DFT results

TiSi2 in Fddd, interstitial I, most stable site, I takes a site of Si and pushes that atom out, I next to 5 Ti and 10 Si, host Si displaced off the lattice sites, I taken from HI with release of H2 by RPBE on rescaled r2SCAN geometries (remark: not checked against measurements; the small cell strains the interstitial, raising its energy) → E_sol (no ZPE) 5.09 eV, solution energy with zero-point vibrational energy (ZPVE) evaluated at the r2SCAN level 5.12 eV
bare, unpassivated (11̄02) surface of the α polymorph of Al₂O₃, surface O atom (bonded to 2 Al, and to Si of the adsorbate; 0.3 Å above the adsorbate-free surface's top heavy atom) beside reacted SiMe3Cl (split into C3H9Si (on O) and Cl (on Al)), coverage = 0.82/nm2 by r2SCAN ΔSCF on r2SCAN+rVV10 geometries (remark: its lab check passed, but had no case like this; other products may be lower) → O 1s binding energy (referenced to the vacuum level of the adsorbate-free surface, calibrated to one measured line) 537.13 eV, O 1s core-level shift with respect to the substrate line 1.12 eV, O 1s core-level shift excluding final-state screening, relative to the same line of the substrate 1.17 eV, screening component of the substrate-referenced oxygen 1s binding-energy shift -0.05 eV